Within r²SCAN+rVV10, a surface Ru atom (bonded to 9 Ru, and to O and Ru of the adsorbate; level with the adsorbate-free surface's top heavy atom) beside intact adsorbed Ru(acac)3 on clean Ru(0001) (θ = 0.63 nm⁻²) (remark: partly dissociated, with a bond stretched by over 18%) is found to have a shortest bond length Ru-Ru of 2.58 Å, a longest bond length Ru-Ru of 2.83 Å, a bond length Ru-O (to the adsorbate) of 2.12 Å and a bond length Ru-Ru (to the adsorbate) of 2.62 Å.